Relaxed structures from a DFT study of these cases:
- Mg on Ga's site with added H near the interface of Si3N4 on the polar faces of GaN
- Mg on Ga's site near the interface of Si3N4 on the polar faces of GaN

They can include metastable forms and reference structures, such as a clean host or a free molecule. Learned potentials proposed many of the starting structures, and made any amorphous part.

A periodic cell (Ga74H22MgN146Si50, charge +1, net moment 1 μB), relaxed in r2SCAN:
293
Lattice="11.4786 0 0 -0.4415 11.4701 0 -0.2932 -0.2245 23.9293" pbc="T T T"
H 7.238 10.31 0.015
N 10.165 1.231 0.441
N 0.034 6.636 0.541
N 9.18 4.409 0.685
N 6.989 1.972 0.781
N 3.84 2.724 0.836
N 0.754 3.583 0.838
N 6.129 4.989 0.754
N 3.059 5.783 0.846
N 2.174 8.863 0.805
N 10.536 9.643 0.757
N 4.301 11.097 0.779
N 8.301 7.363 0.914
N 5.264 8.086 0.88
N 1.68 0.466 1.01
N 7.418 10.409 1.003
Ga 8.724 2.514 1.252
Ga 10.126 7.839 1.339
Ga 9.226 10.977 1.316
Ga 6.544 0.282 1.448
Ga 0.322 1.764 1.395
Ga 5.705 3.19 1.408
Ga 10.941 4.899 1.421
Ga 4.753 6.269 1.408
Ga 1.785 7.027 1.361
Ga 0.823 10.109 1.384
Ga 3.468 0.938 1.487
Ga 2.584 4.102 1.465
Ga 7.842 5.571 1.454
Ga 3.926 9.339 1.489
Ga 6.997 8.619 1.554
N 0.359 1.749 3.336
N 8.798 2.513 3.26
N 10.968 4.844 3.335
N 1.693 7.104 3.339
N 10.11 7.861 3.296
N 0.819 10.148 3.329
N 9.222 10.948 3.286
N 6.533 0.209 3.393
N 3.471 0.958 3.406
N 5.656 3.269 3.36
N 2.571 4.014 3.4
N 7.876 5.561 3.37
N 4.814 6.326 3.372
N 3.911 9.375 3.401
N 7.003 8.622 3.453
Ga 1.683 0.465 4.014
Ga 10.08 1.243 3.999
Ga 7.013 2.007 3.966
Ga 3.906 2.759 4.037
Ga 0.807 3.533 4.006
Ga 9.209 4.279 3.981
Ga 6.104 5.043 4.019
Ga 3.028 5.821 3.986
Ga -0.052 6.616 4.018
Ga 8.353 7.345 4.016
Ga 2.131 8.869 4.018
Ga 10.523 9.655 3.974
Ga 7.455 10.434 4.005
Ga 5.233 8.089 4.055
Ga 4.354 11.159 4.062
N 10.096 1.236 5.948
N 7.009 1.999 5.926
N 0.812 3.519 5.947
N 9.217 4.283 5.921
N 3.025 5.815 5.942
N 8.348 7.356 5.949
N 10.534 9.658 5.922
N 7.456 10.427 5.946
N 1.69 0.468 5.958
N 3.904 2.753 5.974
N 6.116 5.043 5.952
N -0.064 6.595 5.956
N 5.226 8.106 5.98
N 2.13 8.891 5.955
N 4.344 11.172 5.993
Ga 6.566 0.22 6.602
Ga 3.451 0.978 6.629
Ga 0.379 1.744 6.632
Ga 8.764 2.506 6.589
Ga 5.678 3.257 6.598
Ga 2.578 4.035 6.605
Ga 10.978 4.798 6.589
Ga 7.887 5.563 6.562
Ga 4.79 6.311 6.602
Ga 1.714 7.096 6.592
Ga 10.104 7.888 6.615
Ga 7.006 8.636 6.573
Ga 3.898 9.38 6.611
Ga 0.809 10.16 6.627
Ga 9.217 10.922 6.61
N 8.759 2.509 8.533
N 5.669 3.248 8.543
N 10.994 4.791 8.528
N 7.883 5.567 8.485
N 4.799 6.3 8.543
N 1.73 7.101 8.526
N 6.994 8.643 8.503
N 3.897 9.37 8.544
N 6.55 0.207 8.554
N 3.449 0.98 8.574
N 0.392 1.737 8.593
N 2.579 4.027 8.557
N 10.112 7.916 8.557
N 0.823 10.164 8.583
N 9.214 10.925 8.556
Ga 9.208 4.314 9.132
Ga -0.047 6.599 9.141
Ga 8.323 7.359 9.132
Ga 5.243 8.095 9.143
Ga 10.085 1.241 9.196
Ga 6.997 1.989 9.192
Ga 3.902 2.762 9.219
Ga 0.832 3.524 9.246
Ga 6.14 5.028 9.163
Ga 3.027 5.808 9.19
Ga 2.138 8.875 9.206
Ga 7.447 10.405 9.184
Ga 4.324 11.155 9.173
Ga 1.711 0.456 9.286
Ga 10.546 9.704 9.3
N 0.004 6.579 11.034
N 8.264 7.359 11.009
N 10.058 1.278 11.129
N 9.205 4.353 11.054
N 6.144 4.981 11.113
N 3.037 5.798 11.143
N 5.232 8.065 11.079
N 7.432 10.405 11.147
N 4.283 11.108 11.107
N 6.994 1.968 11.159
N 3.901 2.766 11.178
N 0.837 3.516 11.242
N 2.146 8.854 11.176
N 1.741 0.45 11.268
N 10.572 9.849 11.281
Ga 10.974 4.872 11.647
Ga 6.487 0.159 11.712
Ga 8.773 2.585 11.699
Ga 7.876 5.644 11.712
Ga 4.822 6.264 11.7
Ga 1.69 7.059 11.702
Mg 10.094 7.921 11.688
Ga 7.006 8.588 11.697
Ga 3.935 9.302 11.739
Ga 0.349 1.711 11.85
Ga 5.674 3.227 11.774
Ga 9.14 11.018 11.839
Ga 3.504 0.975 11.858
Ga 2.605 4.049 11.909
Ga 0.893 10.124 11.961
H 0.202 1.512 13.388
N 6.092 -0.03 13.542
H 3.804 1.13 13.451
N 8.941 2.954 13.557
N 10.814 5.191 13.602
N 8.097 5.79 13.637
N 4.998 6.121 13.61
N 7.004 8.297 13.602
N 10.033 7.843 13.683
N 2.909 4.349 13.82
N 1.495 7.04 13.772
N 4.087 8.709 13.752
N 9.015 -0.004 13.93
N 5.556 3.142 13.863
H -0.014 4.51 14.025
H 1.969 6.133 13.966
N 1.508 9.728 13.966
H 6.526 3.39 14.094
Si 9.145 4.573 14.087
Si 8.44 7.438 14.149
H 4.319 9.654 14.104
Si 5.524 7.619 14.199
Si -0.283 6.823 14.297
Si 4.555 4.661 14.36
H 0.438 2.634 14.457
Si 2.453 8.383 14.51
H 9.312 10.958 14.463
Si 5.575 1.308 14.556
Si 6.953 11.159 14.612
Si 8.821 1.704 14.705
N 0.548 3.364 15.169
N 7.234 1.365 15.265
Si 2.169 3.866 15.289
Si 0.87 10.552 15.258
N 1.517 0.762 15.496
N 10.655 10.617 15.693
N 3.365 2.707 15.835
N 9.207 4.323 15.756
N 4.645 0.429 15.901
N 10.081 1.815 15.916
N 5.702 7.636 15.915
N 8.471 7.847 15.875
N 6.589 10.163 15.932
N -0.374 6.765 16.042
N 4.703 4.814 16.092
Si 10.602 3.436 16.183
N 2.821 8.025 16.177
Si -0.115 0.781 16.276
Si 3.013 1.142 16.274
H 9.047 5.111 16.369
N 1.95 5.237 16.398
Si 7.046 8.577 16.447
Si 9.806 7.571 16.91
Si 4.392 7.913 16.916
N 1.284 9.997 16.904
Si 5.272 10.849 16.917
Si 4.533 3.316 16.975
H 6.411 2.034 17.057
Si 3.448 5.375 17.209
Si 0.499 5.721 17.173
Si -0.368 10.18 17.312
N 4.251 9.562 17.544
N 11.074 4.179 17.627
Si 2.516 9.153 17.615
N 5.687 2.335 17.717
H 6.811 6.032 17.846
N 2.579 1.332 17.923
N -0.145 0.301 18.009
N 10.309 8.895 17.959
N 9.402 6.416 18.101
N 4.063 6.679 18.109
N 6.856 0.104 18.178
N 3.487 3.975 18.194
N 7.085 8.752 18.162
H 2.018 0.597 18.327
H 8.745 2.118 18.644
N 0.611 6.72 18.605
Si 7.929 5.976 18.801
Si 2.666 2.706 18.937
Si 7.372 10.343 18.886
N 9.634 2.184 19.135
Si 10.058 3.865 19.061
Si 5.917 1.255 19.151
N 8.354 4.409 19.342
N 2.111 8.829 19.348
Si 10.356 0.664 19.417
Si 10.568 6.491 19.383
N 8.979 10.651 19.515
Si 6.505 8.109 19.725
Si 10.112 9.276 19.656
Si 4.279 6.261 19.832
N 4.978 -0.084 19.961
N 1.303 3.005 19.989
Si 1.611 7.246 19.951
N 3.805 2.282 20.126
N 10.929 4.954 20.088
N 5.428 4.885 20.169
N 2.57 5.838 20.282
N 7.501 6.846 20.257
N 9.908 7.75 20.332
N 4.897 7.907 20.281
N 6.64 9.739 20.326
N 6.395 2.457 20.371
Si 7.113 4.02 20.437
N 2.139 0.299 20.515
Si 1.127 4.637 20.616
N -0.027 9.869 20.616
Si 1.718 10.042 20.589
Si 4.893 3.352 20.749
Si 3.772 0.723 20.795
Si 4.785 9.718 20.807
N 10.982 0.917 21.141
Si 1.121 1.572 21.057
H -0.388 10.687 21.121
Si 8.697 7.358 21.476
H 0.168 8.212 21.53
N 0.714 7.35 21.574
N 3.138 9.861 21.689
Si 7.266 10.081 21.919
N 8.36 0.276 22.156
N 7.357 4.292 22.175
N 0.782 4.807 22.329
N 8.216 8.738 22.328
N 4.509 3.628 22.409
N 9.55 6.012 22.369
N 5.535 10.133 22.414
H 7.557 0.814 22.504
N 4.064 0.925 22.479
Si 9.794 1.254 22.486
N 10.111 3.024 22.522
N 1.646 2.237 22.579
H 5.484 6.118 22.553
Si -0.158 6.222 22.649
Si 8.961 4.391 22.837
Si 5.781 4.723 22.933
Si 3.434 2.4 23.044
Si 0.362 3.339 23.043
Si 4.059 10.816 22.954
H 1.944 8.618 23.712
H 10.147 9.387 23.666
H 7.951 7.299 23.834
H 5.011 7.917 23.79

A periodic cell (Ga74H22MgN146Si50, charge +1, net moment 1 μB), relaxed in r2SCAN:
293
Lattice="11.4786 0 0 -0.4415 11.4701 0 -0.2932 -0.2245 23.9293" pbc="T T T"
H 7.244 10.303 0.018
N 10.166 1.231 0.441
N 0.035 6.637 0.542
N 9.182 4.41 0.685
N 6.99 1.97 0.783
N 3.842 2.723 0.837
N 0.756 3.583 0.838
N 6.132 4.988 0.757
N 3.062 5.782 0.847
N 2.176 8.862 0.806
N 10.537 9.642 0.758
N 4.301 11.096 0.781
N 8.302 7.363 0.917
N 5.266 8.085 0.883
N 1.682 0.465 1.01
N 7.42 10.406 1.006
Ga 8.726 2.514 1.252
Ga 10.128 7.838 1.341
Ga 9.228 10.976 1.318
Ga 6.545 0.28 1.449
Ga 0.324 1.764 1.395
Ga 5.706 3.188 1.408
Ga 10.942 4.899 1.42
Ga 4.755 6.267 1.409
Ga 1.787 7.026 1.361
Ga 0.825 10.108 1.386
Ga 3.469 0.938 1.489
Ga 2.586 4.1 1.465
Ga 7.844 5.57 1.456
Ga 3.928 9.338 1.491
Ga 6.999 8.617 1.558
N 0.362 1.745 3.337
N 8.801 2.508 3.261
N 10.971 4.84 3.335
N 1.696 7.101 3.339
N 10.112 7.858 3.298
N 0.822 10.145 3.331
N 9.225 10.944 3.289
N 6.536 0.203 3.395
N 3.474 0.954 3.408
N 5.658 3.265 3.362
N 2.574 4.01 3.4
N 7.879 5.557 3.372
N 4.817 6.323 3.373
N 3.914 9.371 3.403
N 7.005 8.618 3.457
Ga 1.686 0.461 4.017
Ga 10.084 1.239 4.001
Ga 7.015 2.002 3.966
Ga 3.908 2.754 4.039
Ga 0.81 3.529 4.006
Ga 9.213 4.274 3.98
Ga 6.106 5.038 4.018
Ga 3.03 5.817 3.985
Ga -0.049 6.612 4.017
Ga 8.356 7.342 4.018
Ga 2.134 8.866 4.02
Ga 10.527 9.652 3.977
Ga 7.458 10.43 4.009
Ga 5.235 8.085 4.059
Ga 4.357 11.155 4.065
N 7.013 1.99 5.927
N 0.816 3.511 5.948
N 9.221 4.275 5.92
N 3.026 5.808 5.939
N 10.54 9.653 5.926
N 1.694 0.462 5.962
N 10.101 1.228 5.95
N 3.906 2.746 5.977
N 6.118 5.035 5.952
N -0.061 6.588 5.954
N 8.352 7.351 5.952
N 5.229 8.1 5.986
N 2.132 8.886 5.956
N 7.461 10.42 5.953
N 4.348 11.165 5.997
Ga 6.568 0.213 6.605
Ga 3.455 0.97 6.635
Ga 0.384 1.737 6.636
Ga 8.768 2.498 6.589
Ga 5.681 3.248 6.596
Ga 2.581 4.03 6.607
Ga 10.983 4.792 6.589
Ga 7.891 5.554 6.556
Ga 4.789 6.301 6.599
Ga 1.718 7.091 6.591
Ga 10.112 7.882 6.615
Ga 7.009 8.629 6.577
Ga 3.897 9.376 6.616
Ga 0.814 10.154 6.634
Ga 9.223 10.914 6.613
N 8.764 2.498 8.532
N 5.673 3.236 8.541
N 10.999 4.782 8.525
N 7.888 5.556 8.48
N 4.796 6.286 8.54
N 1.734 7.095 8.518
N 6.998 8.632 8.514
N 6.554 0.196 8.561
N 3.456 0.969 8.583
N 0.399 1.726 8.599
N 2.583 4.019 8.558
N 10.122 7.909 8.558
N 3.894 9.364 8.551
N 0.829 10.157 8.591
N 9.221 10.916 8.563
Ga 9.216 4.303 9.126
Ga -0.033 6.59 9.149
Ga 8.339 7.343 9.116
Ga 5.232 8.081 9.128
Ga 10.092 1.233 9.199
Ga 7.002 1.981 9.192
Ga 3.905 2.756 9.219
Ga 6.142 5.017 9.151
Ga 3.017 5.804 9.201
Ga 2.134 8.858 9.228
Ga 7.455 10.401 9.18
Ga 4.329 11.143 9.184
Ga 1.718 0.446 9.299
Ga 0.836 3.516 9.25
Ga 10.557 9.696 9.311
N 9.207 4.339 11.046
N 0.014 6.568 11.029
N 8.282 7.336 11.002
N 10.064 1.268 11.133
N 6.148 4.969 11.099
N 3.028 5.793 11.144
N 5.223 8.044 11.072
N 4.298 11.092 11.129
N 7.002 1.954 11.158
N 3.909 2.759 11.177
N 0.838 3.507 11.242
N 2.144 8.833 11.183
N 7.442 10.386 11.163
N 1.757 0.445 11.29
N 10.59 9.843 11.294
Ga 10.978 4.87 11.646
Ga 7 8.556 11.579
Ga 6.502 0.151 11.73
Ga 8.78 2.575 11.698
Ga 7.88 5.618 11.692
Ga 4.808 6.233 11.682
Mg 10.116 7.91 11.696
Ga 3.919 9.279 11.746
Ga 3.522 0.974 11.843
Ga 5.682 3.218 11.77
Ga 1.676 7.035 11.812
Ga 9.161 11.011 11.843
Ga 0.358 1.708 11.86
Ga 2.601 4.052 11.919
Ga 0.916 10.112 12
H 0.193 1.511 13.395
H 3.938 1.172 13.479
N 8.93 2.972 13.549
N 6.13 -0.028 13.565
N 10.788 5.201 13.585
N 8.065 5.787 13.631
N 5.025 6.063 13.588
N 6.968 8.235 13.573
N 1.411 7.112 13.747
N 10.018 7.836 13.687
N 5.578 3.137 13.846
N 2.949 4.254 13.799
N 4.053 8.658 13.755
H 6.963 9.186 13.931
N 9.007 0.035 13.968
H -0.025 4.534 14.002
N 1.574 9.816 13.965
H 6.546 3.366 14.094
Si 9.149 4.587 14.076
H 4.265 9.591 14.145
Si 8.484 7.375 14.173
Si 5.412 7.543 14.228
Si -0.219 6.843 14.265
Si 4.556 4.609 14.35
Si 5.491 1.312 14.517
H 0.434 2.659 14.451
Si 2.363 8.329 14.487
H 9.315 11.013 14.505
Si 8.812 1.761 14.728
Si 6.959 11.284 14.689
N 0.546 3.392 15.158
N 7.211 1.436 15.299
Si 2.171 3.892 15.267
Si 0.883 10.594 15.251
N 1.506 0.802 15.508
N 9.203 4.337 15.746
N 10.657 10.643 15.68
N 3.37 2.716 15.847
N 4.626 0.42 15.901
N 10.079 1.846 15.927
N 5.681 7.647 15.913
N 8.449 7.845 15.87
N 6.591 10.158 15.909
N -0.378 6.773 16.029
N 4.712 4.811 16.084
Si 10.61 3.465 16.177
N 2.795 8.033 16.18
Si -0.119 0.805 16.278
Si 3.003 1.158 16.288
H 9.03 5.115 16.368
N 1.957 5.238 16.404
Si 7.033 8.572 16.472
Si 9.812 7.573 16.898
Si 4.359 7.915 16.919
N 1.278 10.026 16.9
Si 5.248 10.844 16.913
H 6.402 2.026 17.045
Si 4.539 3.319 16.98
Si 3.452 5.372 17.203
Si 0.505 5.742 17.158
Si -0.375 10.194 17.297
N 4.242 9.56 17.546
N 11.073 4.199 17.624
Si 2.496 9.16 17.603
N 5.688 2.329 17.717
H 6.805 6.04 17.85
N 2.577 1.339 17.937
N 10.298 8.908 17.942
N -0.156 0.311 18.006
N 9.394 6.428 18.094
N 4.068 6.675 18.107
N 6.847 0.093 18.166
N 3.5 3.981 18.202
N 7.077 8.751 18.17
H 2.005 0.609 18.335
H 8.752 2.13 18.627
N 0.607 6.734 18.599
Si 7.926 5.983 18.801
Si 2.668 2.717 18.942
Si 7.366 10.346 18.888
Si 5.918 1.255 19.145
N 9.631 2.194 19.136
Si 10.059 3.875 19.056
N 8.353 4.416 19.339
N 2.107 8.837 19.342
Si 10.351 0.672 19.415
Si 10.566 6.498 19.375
N 8.972 10.657 19.511
Si 10.109 9.282 19.645
Si 6.498 8.109 19.736
Si 4.275 6.26 19.831
Si 1.606 7.255 19.946
N 4.977 -0.079 19.96
N 1.3 3.013 19.989
N 3.799 2.289 20.137
N 10.925 4.964 20.086
N 5.428 4.889 20.173
N 2.564 5.845 20.279
N 7.499 6.85 20.26
N 9.904 7.758 20.324
N 4.89 7.909 20.283
N 6.636 9.742 20.328
N 6.395 2.458 20.366
Si 7.114 4.022 20.434
N 2.137 0.303 20.518
Si 1.123 4.645 20.614
N -0.031 9.876 20.604
Si 1.714 10.048 20.584
Si 3.771 0.727 20.797
Si 4.894 3.354 20.752
Si 4.779 9.722 20.808
N 10.979 0.922 21.138
Si 1.12 1.579 21.055
H -0.394 10.693 21.111
Si 8.699 7.365 21.474
H 0.161 8.217 21.527
N 0.71 7.358 21.572
N 3.134 9.865 21.687
Si 7.263 10.086 21.921
N 8.358 0.28 22.156
N 7.36 4.292 22.174
N 0.78 4.812 22.328
N 8.215 8.743 22.328
N 4.513 3.629 22.413
N 9.55 6.019 22.369
N 5.532 10.134 22.414
H 7.555 0.82 22.502
N 4.064 0.925 22.481
Si 9.794 1.257 22.485
N 10.113 3.028 22.523
N 1.647 2.242 22.578
H 5.488 6.12 22.557
Si -0.159 6.227 22.648
Si 8.963 4.395 22.836
Si 5.784 4.723 22.934
Si 3.435 2.402 23.044
Si 0.364 3.343 23.043
Si 4.057 10.818 22.956
H 1.946 8.618 23.713
H 10.149 9.387 23.667
H 7.952 7.297 23.836
H 5.014 7.916 23.792

A periodic cell (Ga74H22MgN146Si50), relaxed in r2SCAN:
293
Lattice="11.4786 0 0 -0.4415 11.4701 0 -0.2932 -0.2245 23.9293" pbc="T T T"
H 7.251 10.298 0.022
N 10.161 1.229 0.442
N 0.033 6.629 0.545
N 9.184 4.404 0.686
N 1.687 0.432 0.836
N 6.993 1.965 0.79
N 3.838 2.714 0.838
N 0.762 3.565 0.837
N 6.132 4.98 0.763
N 2.168 8.857 0.83
N 10.541 9.635 0.781
N 4.302 11.092 0.782
N 3.058 5.777 0.857
N 8.306 7.356 0.926
N 5.267 8.079 0.891
N 7.42 10.404 1.011
Ga 8.737 2.498 1.252
Ga 9.235 10.971 1.319
Ga 6.531 0.274 1.446
Ga 0.405 1.677 1.359
Ga 5.693 3.17 1.408
Ga 10.951 4.875 1.421
Ga 4.752 6.263 1.412
Ga 1.786 7.03 1.367
Ga 10.136 7.841 1.35
Ga 0.843 10.183 1.387
Ga 3.371 0.902 1.457
Ga 2.585 4.088 1.463
Ga 7.846 5.562 1.46
Ga 3.918 9.338 1.491
Ga 7 8.614 1.56
N 0.358 1.742 3.334
N 8.798 2.505 3.265
N 10.97 4.835 3.338
N 1.695 7.091 3.35
N 10.109 7.849 3.309
N 9.224 10.939 3.296
N 6.535 0.199 3.397
N 3.475 0.95 3.404
N 5.656 3.261 3.365
N 2.573 4.004 3.403
N 7.877 5.552 3.378
N 4.817 6.318 3.379
N 3.912 9.366 3.408
N 0.816 10.125 3.359
N 7.005 8.614 3.462
Ga 1.683 0.451 3.989
Ga 10.094 1.238 3.991
Ga 7.014 1.998 3.958
Ga 3.903 2.737 4.027
Ga 0.806 3.511 3.996
Ga 9.213 4.269 3.978
Ga 6.104 5.032 4.017
Ga 3.027 5.808 3.982
Ga -0.05 6.605 4.019
Ga 8.356 7.337 4.019
Ga 2.124 8.864 4.02
Ga 10.534 9.647 3.98
Ga 7.459 10.43 4.005
Ga 5.231 8.085 4.055
Ga 4.346 11.159 4.054
N 7.01 1.991 5.926
N 0.815 3.512 5.948
N 9.219 4.276 5.925
N 3.027 5.807 5.944
N 10.532 9.648 5.939
N 1.691 0.46 5.959
N 10.097 1.227 5.953
N 3.905 2.746 5.975
N 6.117 5.036 5.956
N -0.064 6.587 5.964
N 8.35 7.348 5.958
N 5.228 8.098 5.986
N 2.133 8.88 5.966
N 7.458 10.419 5.954
N 4.346 11.162 5.996
Ga 6.563 0.212 6.596
Ga 3.45 0.969 6.618
Ga 0.384 1.734 6.622
Ga 8.766 2.497 6.582
Ga 5.677 3.248 6.59
Ga 2.58 4.027 6.599
Ga 10.983 4.789 6.586
Ga 7.888 5.555 6.558
Ga 4.789 6.303 6.599
Ga 1.718 7.089 6.59
Ga 10.108 7.881 6.621
Ga 7.006 8.629 6.572
Ga 3.898 9.374 6.611
Ga 0.812 10.154 6.623
Ga 9.22 10.914 6.61
N 8.76 2.503 8.532
N 5.671 3.241 8.54
N 10.998 4.784 8.53
N 7.884 5.563 8.488
N 4.798 6.293 8.545
N 1.733 7.094 8.524
N 6.995 8.637 8.508
N 3.896 9.363 8.55
N 6.551 0.201 8.556
N 3.453 0.974 8.573
N 0.396 1.73 8.593
N 2.583 4.024 8.558
N 10.117 7.909 8.575
N 0.825 10.157 8.593
N 9.217 10.919 8.567
Ga 9.211 4.307 9.121
Ga -0.032 6.59 9.144
Ga 8.323 7.355 9.126
Ga 5.239 8.089 9.141
Ga 10.09 1.239 9.188
Ga 6.997 1.983 9.186
Ga 3.904 2.757 9.213
Ga 0.839 3.516 9.24
Ga 6.137 5.021 9.155
Ga 3.023 5.806 9.199
Ga 2.137 8.861 9.219
Ga 7.447 10.4 9.18
Ga 4.323 11.147 9.171
Ga 1.717 0.451 9.283
Ga 10.554 9.702 9.305
N 9.205 4.348 11.049
N 0.016 6.567 11.036
N 8.265 7.357 11.014
N 10.062 1.28 11.125
N 6.144 4.976 11.108
N 3.035 5.8 11.145
N 5.232 8.059 11.079
N 7.433 10.399 11.15
N 4.283 11.101 11.11
N 6.996 1.962 11.156
N 3.906 2.763 11.171
N 0.842 3.51 11.242
N 2.144 8.836 11.181
N 1.749 0.452 11.272
N 10.578 9.839 11.318
Ga 10.981 4.862 11.626
Mg 10.106 7.899 11.629
Ga 6.486 0.153 11.71
Ga 8.772 2.581 11.69
Ga 7.872 5.634 11.685
Ga 4.816 6.255 11.7
Ga 6.997 8.585 11.688
Ga 3.926 9.29 11.743
Ga 0.357 1.708 11.848
Ga 5.674 3.222 11.771
Ga 1.687 7.039 11.799
Ga 9.14 11.026 11.824
Ga 3.514 0.979 11.851
Ga 2.61 4.056 11.915
Ga 0.923 10.126 11.975
H 0.189 1.51 13.386
N 6.093 -0.03 13.54
H 3.859 1.155 13.457
N 8.937 2.964 13.549
N 10.794 5.217 13.583
N 8.129 5.804 13.617
N 5.025 6.104 13.604
N 6.978 8.293 13.601
N 1.424 7.116 13.75
N 10.023 7.855 13.707
N 4.058 8.685 13.75
N 2.951 4.276 13.797
N 9.007 0.011 13.932
N 5.574 3.14 13.856
H -0.013 4.544 14
N 1.555 9.799 13.964
H 6.545 3.37 14.094
Si 9.159 4.575 14.081
H 10.224 8.794 14.06
H 4.27 9.626 14.121
Si 8.35 7.409 14.175
Si 5.486 7.616 14.197
Si 4.558 4.648 14.349
Si -0.156 6.778 14.299
H 0.439 2.656 14.438
Si 5.544 1.311 14.537
Si 2.395 8.337 14.487
H 9.311 11.005 14.479
Si 6.944 11.181 14.619
Si 8.807 1.721 14.704
N 0.543 3.4 15.136
N 7.222 1.379 15.261
Si 2.174 3.896 15.26
Si 0.909 10.593 15.259
N 1.506 0.8 15.507
N 9.207 4.329 15.748
N 10.672 10.61 15.666
N 3.359 2.724 15.845
N 4.634 0.435 15.9
N 10.083 1.826 15.9
N 5.693 7.644 15.911
N 8.468 7.865 15.867
N 6.585 10.174 15.93
N -0.379 6.771 16.033
N 4.707 4.82 16.084
Si 10.611 3.447 16.17
N 2.803 8.034 16.178
Si -0.123 0.786 16.269
Si 3.008 1.165 16.284
H 9.051 5.112 16.369
N 1.951 5.241 16.399
Si 7.028 8.592 16.452
Si 9.804 7.568 16.914
Si 4.375 7.917 16.909
N 1.293 10.026 16.904
Si 5.262 10.859 16.919
Si 4.534 3.327 16.975
H 6.407 2.037 17.051
Si 3.45 5.381 17.201
Si 0.506 5.727 17.174
Si -0.361 10.182 17.302
N 4.249 9.566 17.539
N 11.072 4.189 17.615
Si 2.513 9.158 17.611
N 5.687 2.341 17.714
H 6.81 6.034 17.839
N 2.58 1.343 17.93
N 10.306 8.901 17.945
N -0.161 0.3 17.991
N 9.395 6.418 18.095
N 4.064 6.684 18.104
N 6.852 0.111 18.175
N 3.495 3.989 18.195
N 7.085 8.758 18.16
H 2.039 0.601 18.347
H 8.741 2.122 18.641
N 0.605 6.73 18.6
Si 7.921 5.976 18.802
Si 2.668 2.722 18.937
Si 7.367 10.352 18.886
N 9.637 2.189 19.119
Si 10.058 3.869 19.056
Si 5.91 1.264 19.151
N 8.352 4.411 19.338
N 2.104 8.838 19.342
Si 10.358 0.671 19.419
Si 10.565 6.495 19.383
N 8.977 10.657 19.506
Si 6.5 8.115 19.727
Si 10.108 9.284 19.651
Si 4.277 6.264 19.829
N 4.973 -0.076 19.952
N 1.295 3.017 19.966
Si 1.606 7.256 19.952
N 3.811 2.29 20.12
N 10.925 4.959 20.08
N 5.428 4.89 20.166
N 2.566 5.848 20.278
N 7.497 6.85 20.252
N 9.898 7.758 20.322
N 4.893 7.912 20.277
N 6.637 9.745 20.323
N 6.397 2.461 20.368
Si 7.115 4.022 20.441
N 2.139 0.309 20.509
Si 1.123 4.641 20.618
N -0.03 9.88 20.6
Si 1.716 10.054 20.589
Si 3.773 0.731 20.797
Si 4.893 3.357 20.756
Si 4.777 9.728 20.808
N 10.986 0.927 21.133
Si 1.127 1.589 21.056
H -0.39 10.694 21.116
Si 8.693 7.362 21.477
H 0.164 8.224 21.526
N 0.704 7.359 21.567
N 3.135 9.868 21.681
Si 7.257 10.088 21.922
N 8.361 0.279 22.147
N 7.363 4.292 22.176
N 0.772 4.822 22.325
N 8.204 8.739 22.321
N 4.515 3.63 22.413
N 9.547 6.019 22.365
N 5.527 10.14 22.407
H 7.562 0.817 22.505
N 4.076 0.933 22.473
Si 9.801 1.252 22.503
N 1.673 2.294 22.538
N 10.12 3.027 22.519
H 5.495 6.113 22.56
Si -0.163 6.231 22.657
Si 8.969 4.388 22.84
Si 5.786 4.716 22.944
Si 3.427 2.399 23.048
Si 0.379 3.345 23.046
Si 4.049 10.822 22.964
H 1.932 8.631 23.737
H 10.177 9.396 23.69
H 7.958 7.287 23.845
H 5.013 7.911 23.801
